Computed values

Q: What does r2SCAN+rVV10 on r2SCAN geometries give for (001) cleavage through a layer of interstitial H in MoSi$_2$ in I4/mmm, no. 139 (C11b structure, H sheet of 2.44 nm⁻² or 1 per 4 primitive surface cells, uncharged cell, fracture plane between atomic layers spaced 1.33 Å, Si outermost on each face) (remark: not checked against measurements)?
A: The W$_{sep}$(with H) − W$_{sep}$(pure) per H atom for rigid cleavage is -0.47 eV, the peak cohesive stress in unrelaxed cleavage, approximated by the stress at r2SCAN's peak-stress opening is 36.2 GPa and the estimated change in peak cohesive stress (σ$_{max}$ − σ$_{max}$,pure)/σ$_{max}$,pure at the r2SCAN peak-traction opening is -0.3 %.